Q: What does rev-vdW-DF2 give for RuCrCl3Br3 (R3, rhombohedral)?
A: The DOS within ~0.2 eV of EF is 0.760 states/eV per atom, the spin polarisation in the vicinity of the Fermi level is 94.32 % and the maximum site-projected spin moment is 2.826 μ_B.

Q: What does MACE-MPA-0 (machine-learned potential) give for Sr2ZrRuO6 (I4/m) (+3.6% biaxial strain in the (001) plane)?
A: The strain-induced change in total energy is 27.08 meV per atom and the direction-averaged in-plane stress σip (positive for tension) is 8.636 GPa.

Task: estimate the PBEsol result for CrFeCo2N4 (Cm) (-1.5% biaxial strain in the (001) plane, other dimensions held).
Answer: DOS within ~0.2 eV of EF 0.694 states/eV per atom, strain-induced change in total energy 7.656 meV per atom and direction-averaged in-plane stress σip (positive for tension) -8.401 GPa

Q: What does LDA give for TiAl2SrO6 (P4/mmm, tetragonal)?
A: The reciprocal of the direction-averaged inverse hole effective mass is 0.620 mₑ.

Task: estimate the PBEsol result for InLaMgO4 (I4mm, tetragonal).
Answer: heat of formation -2.4 eV per atom

Task: estimate the rigid-ion Morse (force field) result for SrBa3O4 (Pm-3m, cubic) (+0.75% [110]/[001] shear strain).
Answer: strain-induced change in total energy 0.067 meV per atom and shear stress component 0.143 GPa

Q: What does PBEsol give for titanium monosilicide (TiSi) (Cmmm, orthorhombic) (under biaxial strain of +3% in the (010) plane) (remark: doubtful)?
A: The strain-induced change in total energy is 11.49 meV per atom.

Q: What does PBEsol give for VNiN2Br2 (P-6m2, hexagonal)?
A: The total magnetic moment per atom is 0.4 Bohr magnetons per atom.

Q: What does PBE give for t-hafnium oxide (at a pressure of 8 GPa)?
A: The direction-averaged optical dielectric constant is 5.064 and the long-wavelength refractive index n∞ averaged over polarisation directions is 2.250.
When HfO2 (phase not stated) at ambient pressure is measured, the electronic permittivity is 4 (refractive index squared) and the refractive index is 1.95 (infrared).

Task: estimate the r2SCAN result for Pb6SeTe5 (P-3m1) (+1% uniaxial strain along [11-20]).
Answer: computed lowest direct band-gap energy E_dir 0.983 eV

Task: estimate the SevenNet-0 (machine-learned potential) result for PbBaH6 (R-3m, rhombohedral).
Answer: mean atomic volume 14 Å3/atom

Q: What does r2SCAN+D3(BJ)-ATM give for B6N5P (Cm, monoclinic) (under biaxial strain of +1% in the (010) plane)?
A: The mean atomic volume is 7 Å3/atom.